DFT results

Mg<sub>2</sub>SnSiN<sub>4</sub> [I-4] by PBE+D3 → hole conductivity effective mass (directional harmonic mean) 1.074 mₑ
Sc3Al2N5 [C2/m] by GGA-PBE → hole conductivity effective mass (directional harmonic mean) 0.428 mₑ
Zn4Se2TeS [I-42m] by DFT-LDA → hole conductivity effective mass (directional harmonic mean) 0.255 mₑ, isotropic shear modulus μ (Hill approximation) 31.14 GPa, Hill Young's modulus E<sub>H</sub> 81.38 GPa, frequency of the highest optical mode at Γ in the computed cell 309.8 cm⁻¹, VRH Poisson's ratio 0.307, v<sub>L</sub> (polycrystal) 4.519 km/s
HfZrSe<sub>4</sub> [C2/m], atomically thin sheet, 1-layer by PBE+D3(BJ) → hole conductivity effective mass (directional harmonic mean) 0.172 mₑ
MgZnCdO3 [Cm] by GGA-PBE (remark: doubtful) → hole conductivity effective mass (directional harmonic mean) 0.657 mₑ
Na<sub>2</sub>BaMgN<sub>2</sub>O<sub>8</sub> [P-3] by r2SCAN+rVV10 (remark: doubtful) → hole conductivity effective mass (directional harmonic mean) 2.379 mₑ
BAs [P6<sub>3</sub>/mmc], atomically thin sheet, thickness of 2 layers by rev-vdW-DF2 (remark: doubtful: the gap is so narrow that the bands may be inverted) → hole conductivity effective mass (directional harmonic mean) 0.128 mₑ
CsKMg<sub>2</sub>F<sub>6</sub> [Fm-3m] by PBE+D3 → hole conductivity effective mass (directional harmonic mean) 1.254 mₑ
CsRbH2 [R-3m] by RPBE (remark: doubtful) → hole conductivity effective mass (directional harmonic mean) 0.789 mₑ
Cd<sub>2</sub>Zn<sub>2</sub>SnGeO<sub>8</sub> [Pmm2] by mBJ (remark: doubtful) → hole conductivity effective mass (directional harmonic mean) 3.211 mₑ
As2SSeCl2 [P21/m] by DFT-LDA → hole conductivity effective mass (directional harmonic mean) 1.095 mₑ
CsRb3H4 [Pm-3m] by GGA-PBE → hole conductivity effective mass (directional harmonic mean) 0.749 mₑ
Mg<sub>3</sub>ICl<sub>5</sub> [P31m] by r2SCAN+D3(BJ) (remark: doubtful) → hole conductivity effective mass (directional harmonic mean) 2.179 mₑ
MgHgZnTe<sub>3</sub> [P3m1] by r²SCAN → hole conductivity effective mass (directional harmonic mean) 0.192 mₑ, isotropic shear modulus μ (Hill approximation) 15.88 GPa, Hill Young's modulus E<sub>H</sub> 42.27 GPa, single-crystal elastic constant C11 66.77 GPa, single-crystal elastic constant C12 30.97 GPa
Mo<sub>4</sub>TeS<sub>3</sub>Se<sub>4</sub>, atomically thin sheet by DFT-LDA (remark: doubtful) → hole conductivity effective mass (directional harmonic mean) 0.636 mₑ
AlSe [C2/m], atomically thin sheet, thickness of 2 layers by r2SCAN+D4 → hole conductivity effective mass (directional harmonic mean) 1.177 mₑ
Sc<sub>2</sub>YInO<sub>6</sub> [R3] by GGA-PBE (remark: doubtful) → hole conductivity effective mass (directional harmonic mean) 2.980 mₑ
In2Ga3PAs4 [R3m] by r²SCAN → hole conductivity effective mass (directional harmonic mean) 0.104 mₑ
WMoS<sub>3</sub>Se [Pm], atomically thin sheet, 1-layer by GLLB-SC → hole conductivity effective mass (directional harmonic mean) 0.510 mₑ
Al<sub>5</sub>In<sub>3</sub>P<sub>4</sub>As<sub>2</sub>Sb<sub>2</sub> [Cm] by r²SCAN → hole conductivity effective mass (directional harmonic mean) 0.242 mₑ
Sc<sub>3</sub>InAlGaN<sub>6</sub> [Cm] by BLYP (remark: doubtful) → hole conductivity effective mass (directional harmonic mean) 0.709 mₑ
MgZnBi4O12 [Pm] by r²SCAN (remark: doubtful) → hole conductivity effective mass (directional harmonic mean) 2.279 mₑ
Li<sub>4</sub>Zn<sub>4</sub>AsP<sub>3</sub> [P-43m] by r²SCAN → hole conductivity effective mass (directional harmonic mean) 0.227 mₑ
rhombohedral MoS<sub>2</sub>, atomically thin sheet, 1-layer by DFT-LDA → hole conductivity effective mass (directional harmonic mean) 0.574 mₑ
Rb5KF6 [#12] by r²SCAN (remark: doubtful) → hole conductivity effective mass (directional harmonic mean) 3.003 mₑ
GaAl<sub>5</sub>As<sub>5</sub>P [Pmm2] by DFT-LDA → hole conductivity effective mass (directional harmonic mean) 0.338 mₑ, mixing energy relative to GaAl<sub>5</sub>As<sub>6</sub> and GaAl<sub>5</sub>P<sub>6</sub> in the Pmm2 structure 2.242 meV atom⁻¹
MgTaVO<sub>6</sub> [Amm2] by r²SCAN (remark: doubtful) → hole conductivity effective mass (directional harmonic mean) 3.168 mₑ
Mg<sub>2</sub>CdSnZn<sub>4</sub>O<sub>8</sub> [P1] by PBE+D3 → hole conductivity effective mass (directional harmonic mean) 1.875 mₑ, mixing energy relative to MgCdZn<sub>2</sub>O<sub>4</sub> and MgSnZn<sub>2</sub>O<sub>4</sub> in the P1 structure -10.54 meV atom⁻¹
PtS<sub>2</sub> [P-3m1], atomically thin sheet, thickness of 3 layers by GGA-PBEsol → hole conductivity effective mass (directional harmonic mean) 0.838 mₑ
1T-HfS<sub>2</sub>, atomically thin sheet, 1-layer by GGA-PBE → hole conductivity effective mass (directional harmonic mean) 0.253 mₑ
Hf<sub>2</sub>SnS<sub>6</sub> [C2/m], atomically thin sheet, 1-layer by r2SCAN+D3(BJ) → hole conductivity effective mass (directional harmonic mean) 0.433 mₑ
CsNa<sub>3</sub>O<sub>2</sub> [C2/m] by GGA-PBEsol (remark: doubtful) → hole conductivity effective mass (directional harmonic mean) 4.227 mₑ